Simulation summary

We ran GFN1-xTB (tight binding) on W4S7Te (P3m1) (+3% uniaxial strain along [11-20]) and found that its E_strain is 9.151 meV per atom and its tension-positive uniaxial stress is 5.420 GPa.
We ran PET-MAD-S 1.6 (machine-learned potential) on Nb2Ba4O9 (P6_3/m, no. 176) (biaxially strained by +2.4% in the (0001) plane, cell otherwise fixed) and found that its E_strain is 12.84 meV per atom and its mean in-plane stress σ∥ (positive = tensile) is 4.649 GPa.